DFT results

Calculations on adsorbed HCO on Ru(10-15) bearing 2.2 preadsorbed trimethylenemethane (tmm) units per nm² (1.35 nm² cell, tmm: trimethylenemethane) with rev-vdW-DF2 (remark: the layer has a lower arrangement that the search missed; the search may have missed a lower arrangement of the layer) yield a shortest bond from adsorbate C to surface Ru of 2.07 Å, a shortest bond from adsorbate O to surface Ru of 2.10 Å, a C-H bond length within the adsorbate of 1.11 Å and a C-O bond length within the adsorbate of 1.39 Å.